| compound | space group | functional | result |
|---|---|---|---|
| Hf3Pt2CuZn3 | P-62m, No. 189 | DFT (r2SCAN) | D(EF) 0.60 per eV per atom |
| HfPtGa | P-62c, No. 190 | DFT (r2SCAN) | mean ε2 over 800–2500 nm (interband only, no Drude term) 20 |
| Na4Pa3NbN8 | R-3m, No. 166 | r²SCAN shifted to the HSE06 gap | n∞ 2.58; electronic dielectric constant 6.65; optical constant n at 589 nm 2.79; long-wavelength Δn 0.541; optical birefringence at 589 nm 0.675; optical absorption edge at 1 μm⁻¹ (direct transitions only) 2.92 eV |
| MgCdGa4S8 | P-4 | hybrid DFT (HSE06) | theoretical bandgap 3.55 eV |